| Crystal | Symmetry | Method | Result |
|---|---|---|---|
| H2Ra | Fm-3m | HSE06 hybrid DFT | complexity factor of the holes in HSE06 0.9; hole mass in HSE06, in the lightest direction 0.56 mₑ; hole mass in HSE06, in the heaviest direction 0.56 mₑ; assured complexity factor of the holes in HSE06 0.9; assured density-of-states mass of the holes in HSE06 0.54 mₑ |
| MgZn2BeTe4 | I-42m | HSE06 hybrid DFT | complexity factor of the holes in HSE06 1.6; hole mass in HSE06, in the lightest direction 0.53 mₑ; hole mass in HSE06, in the heaviest direction 0.53 mₑ; least vertical distance from the holes' band to the next, near its edge, in HSE06 0.01 eV; assured complexity factor of the holes in HSE06 1.6; assured density-of-states mass of the holes in HSE06 0.74 mₑ |
| Mg3In2AlP3Se2S | Pmc21 | HSE06 hybrid DFT | complexity factor of the holes in HSE06 3.1; hole mass in HSE06, in the lightest direction 0.23 mₑ; least vertical distance from the holes' band to the next, near its edge, in HSE06 0.13 eV; assured complexity factor of the holes in HSE06 3.1; assured density-of-states mass of the holes in HSE06 1.16 mₑ |
| Cd2Zn2TeSe3 | C2 | HSE06 hybrid DFT | complexity factor of the holes in HSE06 1.1; hole mass in HSE06, in the lightest direction 0.39 mₑ; hole mass in HSE06, in the heaviest direction 1.01 mₑ; least vertical distance from the holes' band to the next, near its edge, in HSE06 0.03 eV; assured complexity factor of the holes in HSE06 1.1; assured density-of-states mass of the holes in HSE06 0.62 mₑ |
| Be2Ga5P5Se2 | Pmn21 | HSE06 hybrid DFT | complexity factor of the holes in HSE06 1.8; hole mass in HSE06, in the lightest direction 0.17 mₑ; least vertical distance from the holes' band to the next, near its edge, in HSE06 0.09 eV; assured complexity factor of the holes in HSE06 1.8; assured density-of-states mass of the holes in HSE06 0.56 mₑ |
| Be2MgSe3 | Imm2 | HSE06 hybrid DFT | complexity factor of the holes in HSE06 1.4; hole mass in HSE06, in the lightest direction 0.29 mₑ; hole mass in HSE06, in the heaviest direction 2.75 mₑ; least vertical distance from the holes' band to the next, near its edge, in HSE06 0.12 eV; assured complexity factor of the holes in HSE06 1.4; assured density-of-states mass of the holes in HSE06 0.77 mₑ |
| ordered Mg0.125Cd0.875Te | F-43m | HSE06 hybrid DFT | complexity factor of the holes in HSE06 1.9; hole mass in HSE06, in the lightest direction 0.56 mₑ; hole mass in HSE06, in the heaviest direction 0.56 mₑ; least vertical distance from the holes' band to the next, near its edge, in HSE06 0.00 eV; assured complexity factor of the holes in HSE06 1.9; assured density-of-states mass of the holes in HSE06 0.86 mₑ |
| Al2S3 | R-3c | HSE06 hybrid DFT | complexity factor of the holes in HSE06 5.4; hole mass in HSE06, in the lightest direction 0.82 mₑ; hole mass in HSE06, in the heaviest direction 1.09 mₑ; least vertical distance from the holes' band to the next, near its edge, in HSE06 0.04 eV; assured complexity factor of the holes in HSE06 5.4; assured density-of-states mass of the holes in HSE06 2.73 mₑ |
| CdBeTe2 | Pmc21 | HSE06 hybrid DFT | complexity factor of the holes in HSE06 1.1; hole mass in HSE06, in the lightest direction 0.21 mₑ; hole mass in HSE06, in the heaviest direction 0.82 mₑ; least vertical distance from the holes' band to the next, near its edge, in HSE06 0.21 eV; assured complexity factor of the holes in HSE06 1.1; assured density-of-states mass of the holes in HSE06 0.41 mₑ |
| BeSe2Zn | I-42d | HSE06 hybrid DFT | complexity factor of the holes in HSE06 1.7; hole mass in HSE06, in the lightest direction 0.60 mₑ; hole mass in HSE06, in the heaviest direction 0.62 mₑ; least vertical distance from the holes' band to the next, near its edge, in HSE06 0.01 eV; assured complexity factor of the holes in HSE06 1.7; assured density-of-states mass of the holes in HSE06 0.86 mₑ |
| GeMgN2 | I-42d | HSE06 hybrid DFT | complexity factor of the holes in HSE06 1.1; hole mass in HSE06, in the lightest direction 0.68 mₑ; hole mass in HSE06, in the heaviest direction 1.22 mₑ; least vertical distance from the holes' band to the next, near its edge, in HSE06 0.11 eV; assured complexity factor of the holes in HSE06 1.1; assured density-of-states mass of the holes in HSE06 1.05 mₑ |
| Be3Se4Zn | Pm | HSE06 hybrid DFT | complexity factor of the holes in HSE06 1.1; hole mass in HSE06, in the lightest direction 0.29 mₑ; hole mass in HSE06, in the heaviest direction 1.28 mₑ; least vertical distance from the holes' band to the next, near its edge, in HSE06 0.13 eV; assured complexity factor of the holes in HSE06 1.1; assured density-of-states mass of the holes in HSE06 0.59 mₑ |
| Be4MgS3Se2 | P3m1 | HSE06 hybrid DFT | complexity factor of the holes in HSE06 1.7; hole mass in HSE06, in the lightest direction 0.47 mₑ; least vertical distance from the holes' band to the next, near its edge, in HSE06 0.17 eV; assured complexity factor of the holes in HSE06 1.7; assured density-of-states mass of the holes in HSE06 0.98 mₑ |
| CaMg3Te4 | R-3m | HSE06 hybrid DFT | complexity factor of the holes in HSE06 1.2; hole mass in HSE06, in the lightest direction 0.24 mₑ; hole mass in HSE06, in the heaviest direction 1.17 mₑ; least vertical distance from the holes' band to the next, near its edge, in HSE06 0.04 eV; assured complexity factor of the holes in HSE06 1.2; assured density-of-states mass of the holes in HSE06 0.57 mₑ |
| BeHg3Se4 | I-42m | HSE06 hybrid DFT | complexity factor of the holes in HSE06 0.7; hole mass in HSE06, in the lightest direction 0.56 mₑ; hole mass in HSE06, in the heaviest direction 0.69 mₑ; least vertical distance from the holes' band to the next, near its edge, in HSE06 0.08 eV; assured complexity factor of the holes in HSE06 0.7; assured density-of-states mass of the holes in HSE06 0.46 mₑ |
| NiAs-type MgSe | P63/mmc | HSE06 hybrid DFT | complexity factor of the holes in HSE06 0.9; hole mass in HSE06, in the lightest direction 0.87 mₑ; hole mass in HSE06, in the heaviest direction 2.30 mₑ; least vertical distance from the holes' band to the next, near its edge, in HSE06 0.07 eV; assured complexity factor of the holes in HSE06 0.9; assured density-of-states mass of the holes in HSE06 1.05 mₑ |
| ordered In0.5Al0.5N | Pna21 | HSE06 hybrid DFT | complexity factor of the holes in HSE06 1.3; hole mass in HSE06, in the lightest direction 1.52 mₑ; hole mass in HSE06, in the heaviest direction 2.60 mₑ; least vertical distance from the holes' band to the next, near its edge, in HSE06 0.01 eV; assured complexity factor of the holes in HSE06 1.3; assured density-of-states mass of the holes in HSE06 2.49 mₑ |
| Be4N4Zr | P4/nbm | HSE06 hybrid DFT | complexity factor of the holes in HSE06 7.8; hole mass in HSE06, in the lightest direction 0.17 mₑ; hole mass in HSE06, in the heaviest direction 5.72 mₑ; least vertical distance from the holes' band to the next, near its edge, in HSE06 0.48 eV; assured complexity factor of the holes in HSE06 7.1; assured density-of-states mass of the holes in HSE06 1.73 mₑ |